Computed values

PBE+U predicts that monoclinic Sr2FeP2O8 (C2/m) has a volume of 15.0 Å³/atom. optB88-vdW gives monoclinic W7Re (C2/m) a formation energy of 0.02 eV/atom. SevenNet-l3i5 (machine-learned potential) gives CaZnO2 (P-4m2) a formation energy of -2.07 eV/atom. PBE predicts that orthorhombic InSn (Cmme) has a volume of 28.0 Å³/atom.